Relaxed structures from a DFT study of interstitial Co in HfZrO4 (P-1)

They can include metastable forms and reference structures, such as a clean host or a free molecule. Learned potentials proposed many of the starting structures, and made any amorphous part.

A periodic cell (CoHf12O48Zr12, charge +4, atomic moments summing to 2.9 μB), relaxed in r2SCAN with forces of up to 0.35 eV/Å left:
73
Lattice="-6.0065 5.1987 -5.2178 -6.0416 -5.2094 -5.2139 -3.3502 0.0228 10.493" pbc="T T T"
O -8.553 -0.834 -7.026
Zr -10.351 0.068 -6.714
Hf -7.427 -2.385 -6.347
O -9.053 1.813 -6.238
O -10.931 -1.324 -5.3
O -6.373 -3.977 -5.179
O -11.281 1.269 -5.123
O -6.19 1.274 -5.091
O -8.056 3.426 -4.459
O -8.099 -1.776 -4.424
Hf -4.986 -2.848 -4.271
Hf -9.829 -2.834 -4.104
Hf -9.832 2.441 -4.084
Zr -12.025 -0.229 -3.679
Zr -6.951 -0.222 -3.697
O -8.646 0.88 -3.493
O -10.438 -1.358 -2.709
O -5.271 -1.428 -2.722
O -5.295 3.823 -2.683
O -5.855 -3.895 -2.533
O -5.783 1.323 -2.485
O -10.927 1.371 -2.483
O -2.482 -1.056 -1.825
O -7.593 -0.867 -1.798
O -7.637 4.288 -1.786
O -12.71 -0.828 -1.74
Zr -9.349 0.201 -1.509
Zr -4.284 0.222 -1.489
Zr -14.424 0.256 -1.5
Hf -6.456 -2.4 -1.065
Hf -6.473 2.775 -1.053
O -8.147 -3.476 -0.774
O -8.188 1.733 -0.776
O -3.055 1.702 -0.837
O -9.984 -1.267 -0.087
O -4.851 -1.287 -0.097
O -10.505 1.282 0.13
O -5.376 1.26 0.137
O -7.168 -1.724 0.831
O -7.203 3.473 0.835
O -12.291 -1.728 0.894
Hf -8.882 -2.774 1.103
Hf -8.904 2.416 1.105
Zr -11.07 -0.24 1.525
Zr -6.022 -0.191 1.561
Zr -0.921 -0.233 1.565
O -7.718 -4.28 1.843
O -2.633 0.854 1.81
O -12.866 1.006 1.85
O -7.808 0.866 1.861
O -4.441 -1.356 2.528
O -9.566 -1.314 2.541
Co -12.271 2.555 2.649
O -9.473 3.909 2.596
O -10.061 -3.819 2.739
O -10.191 1.481 2.743
O -4.928 1.362 2.756
O -6.709 -0.852 3.564
Zr -3.332 0.239 3.731
Zr -8.409 0.214 3.758
Hf -5.528 -2.437 4.139
Hf -5.534 2.835 4.152
Hf -10.348 2.879 4.358
O -7.302 -3.395 4.508
O -7.279 1.796 4.467
O -9.17 -1.269 5.142
O -4.069 -1.267 5.178
O -4.427 1.321 5.35
O -8.966 4.002 5.255
O -6.288 -1.838 6.293
Hf -7.923 2.38 6.411
Zr -4.996 -0.075 6.773
O -6.802 0.817 7.072

A periodic cell (CoHf24O96Zr24, charge +3, atomic moments summing to 2 μB), relaxed in r2SCAN:
145
Lattice="4.2063 -10.4216 -5.2528 -4.2767 -10.3946 5.2606 -6.9153 -0.0147 -10.4522" pbc="T T T"
Zr -3.659 -10.686 -14.178
O -2.529 -9.104 -13.02
O -4.335 -11.319 -12.26
O -4.28 -6.092 -12.264
Zr -0.995 -10.309 -11.983
Hf -3.155 -7.627 -11.559
Hf -3.182 -12.832 -11.548
O -4.85 -8.701 -11.268
O -4.874 -13.903 -11.248
O -6.78 -16.924 -10.581
O -6.708 -11.72 -10.558
O -1.6 -11.719 -10.577
O -6.679 -6.497 -10.558
O -6.683 -1.305 -10.558
O -1.986 -9.156 -10.386
O -3.871 -6.976 -9.662
O -3.903 -12.176 -9.643
Hf -5.912 -18.452 -9.507
O -3.958 -17.439 -9.505
Hf -5.622 -13.243 -9.361
Hf -5.607 -8.034 -9.367
Hf -0.489 -7.992 -9.374
Hf -5.596 -2.831 -9.373
Zr -2.653 -15.749 -8.951
Zr -7.907 -15.835 -8.928
Zr -7.824 -10.661 -8.927
Zr -2.719 -10.647 -8.933
Zr -7.806 -5.431 -8.906
Zr -2.706 -5.438 -8.946
O -4.439 -9.549 -8.653
O 0.68 -9.535 -8.75
O -4.426 -4.34 -8.661
O -4.434 -14.778 -8.641
O -6.243 -17.023 -7.957
O -1.129 -11.786 -7.969
O -1.108 -6.572 -7.98
O -6.255 -11.787 -7.938
O -6.237 -6.583 -7.93
O -6.215 -1.353 -7.943
Co -3.949 -18.236 -7.842
O -1.619 -9.055 -7.751
O -6.76 -14.275 -7.711
O -1.642 -14.284 -7.738
O -6.749 -9.065 -7.703
O -6.727 -3.852 -7.712
O -3.483 -16.652 -7.056
O 1.697 -11.284 -7.053
O -8.567 -11.295 -7.007
O -3.43 -11.298 -7.019
O -3.416 -6.088 -7.027
O -8.534 -6.099 -6.93
Zr -0.05 -10.206 -6.774
Zr -5.24 -15.364 -6.726
Zr -5.15 -10.199 -6.735
Zr -5.136 -4.991 -6.747
Hf -7.408 -12.792 -6.294
Hf -2.261 -12.807 -6.307
Hf -7.368 -7.647 -6.308
Hf -2.25 -7.603 -6.314
O -3.965 -19.021 -6.168
O 1.113 -8.665 -6.086
O -9.111 -13.877 -5.996
O -3.96 -13.946 -6.022
O -9.137 -8.68 -5.982
O -3.984 -8.661 -6.019
O -3.952 -3.462 -6.037
O -5.831 -16.895 -5.34
O -5.818 -11.703 -5.32
O -0.697 -11.692 -5.349
O -5.87 -6.481 -5.294
O -0.686 -6.485 -5.348
O -6.315 -14.332 -5.102
O -1.173 -14.331 -5.123
O -6.302 -9.139 -5.084
O -1.178 -9.14 -5.122
O -6.256 -3.918 -5.104
O -1.148 -3.918 -5.123
O -2.998 -17.349 -4.441
O -3.023 -12.155 -4.424
O 2.112 -12.182 -4.435
O -8.172 -12.091 -4.399
O 2.141 -6.985 -4.443
O -3.006 -6.937 -4.412
O -2.983 -1.733 -4.433
Hf 0.396 -8.03 -4.151
Hf -4.725 -13.242 -4.127
Hf 0.392 -13.231 -4.141
Hf -4.703 -8.009 -4.124
Hf -4.674 -2.805 -4.133
Zr -1.821 -15.796 -3.673
Zr -6.892 -10.671 -3.697
Zr -1.819 -10.635 -3.715
Zr -1.785 -5.427 -3.708
O 1.553 -9.556 -3.454
O 1.568 -14.76 -3.429
O -3.566 -14.736 -3.412
O -3.583 -9.547 -3.416
O -8.651 -9.39 -3.371
O -3.522 -4.318 -3.421
O -0.257 -16.974 -2.707
O -5.372 -11.757 -2.709
O -0.247 -11.772 -2.73
O -0.204 -6.567 -2.732
O -5.324 -6.532 -2.66
O -0.754 -19.465 -2.513
O -0.74 -14.262 -2.495
O -5.878 -14.244 -2.483
O -0.738 -9.056 -2.498
O -5.905 -9.003 -2.468
O -0.697 -3.85 -2.499
O -2.582 -16.474 -1.793
O -7.699 -11.257 -1.781
O -2.535 -11.279 -1.778
O -2.494 -6.065 -1.774
Zr -4.308 -15.371 -1.493
Zr 0.85 -15.398 -1.524
Zr -4.227 -10.198 -1.492
Zr 0.844 -10.195 -1.521
Zr -4.197 -4.951 -1.502
Zr 0.876 -4.987 -1.513
Hf -1.464 -18.007 -1.133
Hf -6.511 -12.789 -1.059
Hf -1.37 -12.807 -1.072
Hf -1.337 -7.593 -1.078
Hf -1.333 -2.391 -1.088
Hf -6.22 -7.577 -0.908
O -3.097 -13.868 -0.79
O -3.083 -8.636 -0.787
O -3.053 -3.439 -0.794
O -4.941 -11.668 -0.089
O -4.808 -6.424 -0.025
O -0.408 -19.591 0.06
O -0.277 -14.349 0.121
O -0.255 -9.138 0.118
O -0.245 -3.93 0.121
O -5.352 -9.108 0.16
O -2.121 -12.149 0.821
O -2.053 -6.96 0.86
Hf -3.847 -13.21 1.104
Hf -3.753 -8.01 1.166
Zr -6.068 -10.62 1.556
O -2.684 -14.736 1.811
O -2.635 -9.544 1.824
O -4.477 -11.755 2.527
Zr -3.396 -10.219 3.707

A periodic cell (CoHf24O96Zr24, charge +1, atomic moments summing to 2 μB), relaxed in r2SCAN:
145
Lattice="4.2063 -10.4216 -5.2528 -4.2767 -10.3946 5.2606 -6.9153 -0.0147 -10.4522" pbc="T T T"
Zr -3.625 -10.675 -14.177
O -2.539 -9.09 -13.005
O -4.332 -11.315 -12.256
O -4.294 -6.098 -12.266
Zr -0.948 -10.237 -12.003
Hf -3.141 -7.622 -11.565
Hf -3.161 -12.824 -11.549
O -4.872 -13.899 -11.254
O -4.856 -8.689 -11.269
O -6.776 -16.916 -10.58
O -6.715 -11.709 -10.56
O -1.591 -11.704 -10.59
O -6.69 -6.499 -10.563
O -6.682 -1.305 -10.565
O -2.028 -9.146 -10.376
O -3.986 -17.348 -9.674
O -3.878 -6.968 -9.662
O -3.904 -12.17 -9.646
Hf -5.805 -18.448 -9.491
Hf -5.622 -13.242 -9.36
Hf -5.607 -8.033 -9.366
Hf -0.476 -8.029 -9.377
Hf -5.592 -2.835 -9.367
Zr -7.879 -15.842 -8.924
Zr -2.703 -15.821 -8.933
Zr -7.831 -10.649 -8.924
Zr -2.715 -10.643 -8.946
Zr -7.818 -5.434 -8.919
Zr -2.697 -5.445 -8.949
O -4.442 -9.547 -8.658
O 0.689 -9.545 -8.683
O -4.426 -4.349 -8.66
O -4.447 -14.757 -8.642
O -6.252 -16.994 -7.961
O -1.131 -11.776 -7.972
O -1.11 -6.574 -7.972
O -6.255 -11.781 -7.944
O -6.239 -6.577 -7.937
O -6.226 -1.371 -7.946
Co -3.958 -18.232 -7.84
O -6.765 -14.268 -7.711
O -1.633 -14.266 -7.736
O -6.748 -9.063 -7.71
O -1.62 -9.059 -7.745
O -6.728 -3.861 -7.71
O -3.424 -16.5 -6.976
O -8.565 -11.295 -7.003
O -3.432 -11.288 -7.023
O 1.701 -11.296 -7.044
O -8.548 -6.091 -7
O -3.416 -6.089 -7.024
Zr -0.04 -10.203 -6.763
Zr -5.198 -15.374 -6.724
Zr -5.161 -10.191 -6.734
Zr -5.143 -4.993 -6.736
Hf -7.402 -12.804 -6.297
Hf -2.266 -12.802 -6.315
Hf -7.383 -7.607 -6.306
Hf -2.251 -7.604 -6.316
Hf -2.123 -18.004 -6.181
O 1.133 -8.67 -6.065
O -3.942 -19.105 -6.001
O -9.117 -13.881 -6.006
O -3.985 -13.882 -6.026
O -9.138 -8.671 -6.043
O -3.98 -8.668 -6.02
O -3.954 -3.466 -6.036
O -5.826 -16.9 -5.338
O -0.639 -16.86 -5.294
O -5.827 -11.693 -5.324
O -0.697 -11.695 -5.348
O -5.83 -6.49 -5.306
O -0.682 -6.489 -5.348
O -6.308 -14.339 -5.099
O -1.176 -14.331 -5.117
O -6.309 -9.131 -5.085
O -1.169 -9.138 -5.12
O -6.268 -3.933 -5.093
O -1.143 -3.928 -5.122
O -2.998 -17.359 -4.379
O -8.149 -12.151 -4.396
O -3.019 -12.15 -4.416
O 2.115 -12.171 -4.435
O 2.138 -6.972 -4.438
O -3.003 -6.947 -4.414
O -2.987 -1.737 -4.428
Hf -4.733 -13.228 -4.125
Hf 0.393 -13.227 -4.146
Hf -4.718 -8.014 -4.118
Hf 0.407 -8.03 -4.148
Hf -4.697 -2.812 -4.134
Zr -1.824 -15.809 -3.682
Zr -6.937 -10.658 -3.699
Zr -1.823 -10.633 -3.71
Zr -1.799 -5.43 -3.708
O 1.566 -9.554 -3.45
O -3.571 -14.736 -3.419
O 1.562 -14.747 -3.44
O -8.713 -9.536 -3.449
O -3.567 -9.539 -3.417
O -3.527 -4.321 -3.427
O -0.256 -16.973 -2.714
O -5.37 -11.763 -2.711
O -0.242 -11.769 -2.73
O -0.213 -6.566 -2.733
O -5.319 -6.546 -2.676
O -0.757 -19.466 -2.509
O -0.735 -14.258 -2.489
O -5.88 -14.25 -2.478
O -0.73 -9.056 -2.498
O -5.885 -9.036 -2.461
O -0.701 -3.852 -2.5
O -2.568 -16.468 -1.778
O -7.687 -11.274 -1.78
O -2.54 -11.281 -1.782
O -2.509 -6.067 -1.78
Zr -4.304 -15.382 -1.498
Zr 0.851 -15.394 -1.522
Zr -4.257 -10.189 -1.499
Zr 0.856 -10.191 -1.522
Zr -4.233 -4.961 -1.505
Zr 0.879 -4.989 -1.521
Hf -1.437 -18.006 -1.113
Hf -6.513 -12.789 -1.061
Hf -1.372 -12.799 -1.074
Hf -1.35 -7.592 -1.083
Hf -1.335 -2.394 -1.084
O -3.098 -13.868 -0.792
O -3.081 -8.65 -0.793
O -3.058 -3.45 -0.795
O -4.942 -11.677 -0.093
O -0.374 -19.578 0.072
O -0.278 -14.339 0.123
O -0.261 -9.132 0.118
O -0.246 -3.927 0.118
O -5.359 -9.116 0.158
O -2.122 -12.148 0.822
O -2.075 -6.952 0.835
Hf -3.847 -13.217 1.104
Hf -3.782 -8.011 1.143
Zr -6.071 -10.623 1.552
O -2.68 -14.734 1.812
O -2.651 -9.549 1.809
O -4.484 -11.758 2.519
Zr -3.395 -10.207 3.713

A periodic cell (CoHf24O96Zr24, charge -1), relaxed in r2SCAN with forces of up to 0.11 eV/Å left:
145
Lattice="4.2063 -10.4216 -5.2528 -4.2767 -10.3946 5.2606 -6.9153 -0.0147 -10.4522" pbc="T T T"
Zr -3.537 -10.606 -14.169
O -2.518 -9.069 -12.931
O -4.321 -6.099 -12.269
O -4.319 -11.295 -12.25
Zr -0.929 -10.197 -11.976
Hf -3.141 -7.6 -11.561
Hf -3.162 -12.821 -11.536
O -4.891 -13.875 -11.269
O -4.857 -8.677 -11.261
O -6.768 -16.868 -10.582
O -6.72 -11.693 -10.571
O -1.58 -11.698 -10.555
O -6.699 -6.498 -10.566
O -6.606 -1.294 -10.515
O -2.044 -9.143 -10.344
O -3.939 -17.356 -9.676
O -3.907 -12.163 -9.644
O -3.883 -6.965 -9.648
Hf -5.705 -18.489 -9.444
Hf -5.634 -13.231 -9.367
Hf -5.613 -8.035 -9.368
Hf -0.468 -8.039 -9.382
Hf -5.606 -2.932 -9.329
Zr -2.749 -15.865 -8.95
Zr -7.868 -15.848 -8.935
Zr -7.845 -10.639 -8.934
Zr -2.71 -10.644 -8.939
Zr -2.678 -5.456 -8.943
Zr -7.84 -5.445 -8.924
O -4.468 -14.747 -8.661
O 0.688 -9.556 -8.681
O -4.443 -9.545 -8.659
O -4.423 -4.406 -8.648
O -6.3 -16.99 -7.964
O -6.248 -11.775 -7.957
O -1.127 -11.777 -7.958
O -1.103 -6.577 -7.971
O -6.242 -6.582 -7.947
O -6.229 -1.453 -7.872
O -6.772 -14.263 -7.714
O -1.634 -14.265 -7.732
O -6.753 -9.063 -7.718
O -1.614 -9.064 -7.732
O -6.733 -3.899 -7.704
O -3.457 -16.505 -7.026
O -8.558 -11.329 -7.044
O -3.431 -11.287 -7.02
O 1.703 -11.284 -7.035
O -3.402 -6.095 -7.011
O -8.529 -6.024 -7.006
Zr -5.186 -15.409 -6.751
Zr -0.028 -10.192 -6.754
Zr -5.171 -10.188 -6.74
Zr -5.138 -5.003 -6.722
Hf -2.28 -18.01 -6.317
Hf -7.397 -12.817 -6.309
Hf -2.268 -12.806 -6.317
Hf -7.387 -7.575 -6.31
Hf -2.24 -7.605 -6.313
O 1.115 -8.63 -6.084
O -9.175 -8.49 -6.138
O -3.993 -19.089 -6.006
O -9.124 -13.895 -5.994
O -3.988 -13.884 -6.037
O -3.96 -8.676 -6.03
O -3.955 -3.465 -6.035
O -0.716 -16.894 -5.356
O -0.693 -6.472 -5.351
O -5.839 -16.903 -5.331
O -5.824 -11.695 -5.347
O -0.696 -11.688 -5.349
O -5.799 -6.482 -5.326
O -6.302 -14.355 -5.103
O -1.162 -14.328 -5.122
O -6.281 -9.116 -5.115
O -1.165 -9.134 -5.114
O -6.273 -3.929 -5.092
O -1.143 -3.916 -5.115
O 2.092 -6.902 -4.467
O -3.03 -17.352 -4.416
O -3.019 -12.152 -4.421
O 2.142 -12.144 -4.446
O -2.997 -6.95 -4.41
O -2.979 -1.743 -4.415
O -8.091 -12.268 -4.341
Co -9.433 -10.772 -4.311
Hf 0.419 -13.205 -4.158
Hf 0.416 -8.02 -4.155
Hf -4.746 -13.223 -4.135
Hf -4.718 -8.021 -4.131
Hf -4.704 -2.811 -4.128
Zr -1.843 -15.82 -3.717
Zr -6.924 -10.618 -3.685
Zr -1.819 -10.633 -3.71
Zr -1.805 -5.422 -3.71
O 1.559 -14.734 -3.458
O -3.58 -14.726 -3.434
O -3.554 -9.54 -3.43
O 1.59 -9.498 -3.439
O -3.54 -4.333 -3.431
O -8.581 -9.394 -3.344
O -0.257 -16.949 -2.75
O -5.343 -11.775 -2.699
O -0.229 -11.758 -2.738
O -5.355 -6.557 -2.717
O -0.226 -6.56 -2.737
O -0.775 -19.439 -2.532
O -5.886 -14.254 -2.477
O -0.742 -14.243 -2.504
O -5.837 -9.045 -2.477
O -0.735 -9.048 -2.501
O -0.715 -3.843 -2.494
O -2.576 -16.444 -1.808
O -7.671 -11.264 -1.762
O -2.535 -11.274 -1.789
O -2.525 -6.072 -1.786
Zr -4.295 -15.372 -1.501
Zr 0.837 -15.381 -1.526
Zr -4.269 -10.183 -1.499
Zr 0.875 -10.178 -1.54
Zr -4.256 -4.973 -1.507
Zr 0.868 -4.987 -1.533
Hf -1.412 -17.981 -1.116
Hf -6.512 -12.781 -1.06
Hf -1.373 -12.79 -1.084
Hf -1.355 -7.593 -1.084
Hf -1.33 -2.368 -1.064
O -3.103 -13.855 -0.793
O -3.08 -8.657 -0.801
O -3.053 -3.441 -0.815
O -4.937 -11.673 -0.078
O -0.486 -19.434 0.06
O -0.293 -14.314 0.118
O -5.399 -9.121 0.127
O -0.262 -9.122 0.107
O -0.266 -3.937 0.115
O -2.131 -12.136 0.807
O -2.111 -6.942 0.818
Hf -3.848 -13.203 1.118
Hf -3.831 -8.019 1.112
Zr -6.049 -10.612 1.562
O -2.68 -14.711 1.821
O -2.645 -9.521 1.795
O -4.477 -11.752 2.551
Zr -3.34 -10.14 3.765

A periodic cell (CoHf24O96Zr24, atomic moments summing to 1.1 μB), relaxed in r2SCAN with forces of up to 0.10 eV/Å left:
145
Lattice="4.2063 -10.4216 -5.2528 -4.2767 -10.3946 5.2606 -6.9153 -0.0147 -10.4522" pbc="T T T"
Zr -3.578 -10.601 -14.194
O -2.494 -9.066 -12.945
O -4.297 -11.289 -12.268
O -4.315 -6.098 -12.267
Zr -0.906 -10.181 -11.96
Hf -3.159 -12.811 -11.554
Hf -3.138 -7.601 -11.555
O -4.876 -13.874 -11.266
O -4.854 -8.681 -11.262
O -6.755 -16.875 -10.575
O -6.713 -11.688 -10.561
O -1.584 -11.696 -10.59
O -6.697 -6.502 -10.567
O -6.631 -1.294 -10.57
O -2.034 -9.141 -10.346
O -3.946 -17.346 -9.675
O -3.902 -12.159 -9.656
O -3.878 -6.966 -9.649
Hf -5.695 -18.465 -9.412
Hf -5.629 -13.223 -9.363
Hf -5.607 -8.029 -9.363
Hf -0.467 -8.027 -9.376
Hf -5.593 -2.956 -9.357
Zr -2.746 -15.857 -8.95
Zr -7.866 -15.835 -8.931
Zr -7.848 -10.626 -8.91
Zr -2.71 -10.638 -8.941
Zr -2.673 -5.455 -8.945
Zr -7.84 -5.449 -8.926
O -4.465 -14.74 -8.659
O 0.681 -9.554 -8.688
O -4.443 -9.545 -8.658
O -4.426 -4.413 -8.656
O -6.298 -16.979 -7.958
O -1.129 -11.776 -7.971
O -1.1 -6.569 -7.968
O -6.162 -1.384 -7.981
O -6.266 -11.768 -7.943
O -6.246 -6.572 -7.945
O -6.769 -14.255 -7.712
O -1.635 -14.263 -7.735
O -6.749 -9.056 -7.71
O -1.616 -9.058 -7.731
O -6.727 -3.866 -7.716
O -3.454 -16.498 -7.026
O -8.564 -11.266 -6.954
O -3.432 -11.287 -7.024
O 1.703 -11.281 -7.044
O -8.549 -6.064 -7.011
O -3.402 -6.091 -7.012
Zr -0.033 -10.189 -6.759
Zr -5.185 -15.4 -6.745
Zr -5.161 -10.183 -6.735
Zr -5.139 -5.008 -6.725
Hf -2.274 -18.001 -6.317
Hf -7.387 -12.807 -6.306
Hf -2.264 -12.802 -6.319
Hf -7.387 -7.586 -6.297
Hf -2.239 -7.602 -6.312
O -9.135 -8.605 -6.063
O 1.117 -8.635 -6.08
O -3.989 -19.078 -6.006
O -9.114 -13.888 -6
O -3.983 -13.881 -6.035
O -3.961 -8.67 -6.027
O -3.956 -3.466 -6.043
O -0.714 -16.886 -5.358
O -5.836 -16.9 -5.328
O -5.813 -11.69 -5.335
O -0.691 -11.686 -5.349
O -5.807 -6.488 -5.325
O -0.687 -6.468 -5.349
O -6.305 -14.347 -5.105
O -1.163 -14.327 -5.123
O -6.28 -9.131 -5.095
O -1.162 -9.132 -5.111
O -6.274 -3.93 -5.103
O -1.138 -3.916 -5.117
O 2.138 -12.146 -4.453
O 2.103 -6.904 -4.46
O -3.024 -17.347 -4.413
O -3.013 -12.15 -4.419
O -2.995 -6.946 -4.41
O -2.988 -1.746 -4.423
O -8.059 -12.264 -4.32
Co -9.441 -10.801 -4.318
Hf 0.414 -13.212 -4.155
Hf 0.411 -8.008 -4.157
Hf -4.735 -13.228 -4.139
Hf -4.708 -8.018 -4.127
Hf -4.71 -2.816 -4.135
Zr -1.838 -15.815 -3.713
Zr -1.816 -10.632 -3.708
Zr -1.805 -5.42 -3.712
Zr -6.857 -10.629 -3.645
O 1.567 -14.734 -3.45
O -3.575 -14.727 -3.43
O -3.548 -9.54 -3.424
O 1.585 -9.497 -3.439
O -8.558 -9.407 -3.351
O -3.538 -4.327 -3.434
O -0.257 -16.947 -2.744
O -5.326 -11.777 -2.689
O -0.221 -11.756 -2.735
O -5.354 -6.556 -2.719
O -0.224 -6.553 -2.735
O -0.792 -19.428 -2.546
O -5.881 -14.252 -2.479
O -0.738 -14.238 -2.501
O -5.825 -9.047 -2.47
O -0.723 -9.047 -2.496
O -0.708 -3.838 -2.502
O -2.573 -16.439 -1.799
O -7.651 -11.258 -1.75
O -2.522 -11.271 -1.779
O -2.522 -6.069 -1.788
Zr -4.294 -15.366 -1.498
Zr 0.839 -15.378 -1.525
Zr -4.249 -10.181 -1.489
Zr 0.873 -10.179 -1.528
Zr -4.255 -4.971 -1.513
Zr 0.871 -4.99 -1.539
Hf -1.419 -17.971 -1.107
Hf -6.505 -12.793 -1.054
Hf -1.364 -12.787 -1.075
Hf -1.352 -7.59 -1.086
Hf -1.341 -2.377 -1.082
O -3.095 -13.848 -0.788
O -3.075 -8.651 -0.799
O -3.055 -3.445 -0.812
O -4.936 -11.674 -0.083
O -0.46 -19.442 0.046
O -0.279 -14.313 0.12
O -5.397 -9.118 0.124
O -0.263 -9.123 0.122
O -0.259 -3.943 0.107
O -2.119 -12.131 0.834
O -2.11 -6.937 0.814
Hf -3.843 -13.2 1.115
Hf -3.842 -7.996 1.094
Zr -6.072 -10.614 1.536
O -2.679 -14.713 1.819
O -2.666 -9.509 1.801
O -4.487 -11.738 2.528
Zr -3.43 -10.125 3.705

A periodic cell (CoHf24O96Zr24, charge +2, atomic moments summing to 1 μB), relaxed in r2SCAN with forces of up to 0.13 eV/Å left:
145
Lattice="4.2063 -10.4216 -5.2528 -4.2767 -10.3946 5.2606 -6.9153 -0.0147 -10.4522" pbc="T T T"
Zr -3.644 -10.679 -14.181
O -2.532 -9.091 -13.014
O -4.331 -11.316 -12.261
O -4.297 -6.093 -12.262
Zr -0.972 -10.269 -11.994
Hf -3.153 -7.62 -11.563
Hf -3.171 -12.826 -11.546
O -4.873 -13.897 -11.252
O -4.853 -8.696 -11.266
O -6.776 -16.922 -10.579
O -6.713 -11.713 -10.56
O -1.594 -11.711 -10.586
O -6.686 -6.498 -10.557
O -6.685 -1.305 -10.563
O -2.003 -9.15 -10.385
O -3.878 -6.97 -9.661
O -3.965 -17.419 -9.556
O -3.904 -12.169 -9.647
Hf -5.858 -18.446 -9.487
Hf -5.622 -13.24 -9.362
Hf -5.608 -8.033 -9.363
Hf -0.479 -8.001 -9.385
Hf -5.595 -2.831 -9.369
Zr -7.898 -15.836 -8.923
Zr -2.678 -15.788 -8.941
Zr -7.828 -10.654 -8.925
Zr -2.714 -10.645 -8.941
Zr -7.811 -5.433 -8.906
Zr -2.702 -5.441 -8.948
O -4.439 -9.547 -8.655
O 0.679 -9.542 -8.734
O -4.425 -4.341 -8.66
O -4.443 -14.765 -8.646
O -6.271 -16.998 -7.96
O -1.13 -11.785 -7.971
O -1.106 -6.574 -7.983
O -6.256 -11.782 -7.941
O -6.238 -6.58 -7.93
O -6.216 -1.353 -7.947
Co -3.961 -18.229 -7.839
O -1.618 -9.056 -7.751
O -6.763 -14.267 -7.71
O -1.641 -14.284 -7.735
O -6.751 -9.063 -7.7
O -6.727 -3.851 -7.711
O 1.699 -11.29 -7.053
O -3.474 -16.597 -7.04
O -8.569 -11.297 -7.009
O -3.431 -11.295 -7.022
O -3.417 -6.088 -7.027
O -8.535 -6.093 -6.948
Zr -0.045 -10.204 -6.776
Zr -5.222 -15.368 -6.73
Zr -5.154 -10.195 -6.735
Zr -5.142 -4.991 -6.741
Hf -7.406 -12.793 -6.294
Hf -2.261 -12.805 -6.313
Hf -7.378 -7.635 -6.297
Hf -2.249 -7.603 -6.319
Hf -2.069 -18.005 -6.186
O -3.961 -19.036 -6.12
O 1.123 -8.668 -6.08
O -9.113 -13.878 -5.997
O -3.966 -13.926 -6.025
O -9.141 -8.676 -6.01
O -3.978 -8.665 -6.021
O -3.952 -3.467 -6.035
O -0.694 -11.692 -5.352
O -5.835 -16.895 -5.342
O -0.624 -16.855 -5.29
O -5.822 -11.698 -5.321
O -5.854 -6.486 -5.297
O -0.684 -6.487 -5.35
O -6.311 -14.333 -5.101
O -1.171 -14.331 -5.119
O -6.298 -9.136 -5.081
O -1.171 -9.138 -5.125
O -6.263 -3.925 -5.096
O -1.144 -3.923 -5.122
O -2.994 -17.353 -4.413
O -3.021 -12.152 -4.425
O 2.113 -12.175 -4.437
O -8.166 -12.106 -4.397
O 2.139 -6.976 -4.443
O -3.004 -6.94 -4.415
O -2.984 -1.738 -4.43
Hf 0.402 -8.029 -4.151
Hf -4.727 -13.238 -4.128
Hf 0.394 -13.23 -4.144
Hf -4.704 -8.016 -4.12
Hf -4.686 -2.81 -4.136
Zr -1.822 -15.803 -3.68
Zr -6.911 -10.664 -3.692
Zr -1.816 -10.636 -3.717
Zr -1.793 -5.429 -3.708
O 1.56 -9.553 -3.453
O 1.566 -14.754 -3.431
O -3.565 -14.734 -3.413
O -3.562 -9.544 -3.421
O -8.661 -9.437 -3.384
O -3.526 -4.32 -3.422
O -0.255 -16.972 -2.709
O -5.369 -11.764 -2.712
O -0.24 -11.773 -2.731
O -0.209 -6.566 -2.733
O -5.324 -6.544 -2.668
O -0.756 -19.466 -2.514
O -0.736 -14.261 -2.492
O -5.877 -14.248 -2.481
O -0.733 -9.056 -2.497
O -5.865 -9.032 -2.463
O -0.701 -3.849 -2.499
O -2.572 -16.471 -1.786
O -7.69 -11.265 -1.777
O -2.534 -11.285 -1.785
O -2.501 -6.068 -1.777
Zr -4.305 -15.377 -1.497
Zr 0.853 -15.394 -1.52
Zr -4.235 -10.195 -1.498
Zr 0.851 -10.192 -1.522
Zr -4.212 -4.957 -1.502
Zr 0.874 -4.986 -1.513
Hf -1.45 -18.008 -1.125
Hf -6.512 -12.79 -1.06
Hf -1.37 -12.803 -1.073
Hf -1.343 -7.592 -1.08
Hf -1.335 -2.391 -1.087
O -3.095 -13.87 -0.789
O -3.081 -8.645 -0.788
O -3.054 -3.446 -0.793
O -4.941 -11.67 -0.092
O -0.388 -19.582 0.068
O -0.277 -14.346 0.123
O -0.257 -9.135 0.12
O -0.247 -3.929 0.122
O -5.358 -9.108 0.157
O -2.122 -12.146 0.819
O -2.064 -6.954 0.851
Hf -3.847 -13.213 1.103
Hf -3.767 -8.008 1.155
Zr -6.071 -10.622 1.55
O -2.684 -14.73 1.816
O -2.646 -9.546 1.816
O -4.482 -11.755 2.522
Zr -3.396 -10.213 3.711
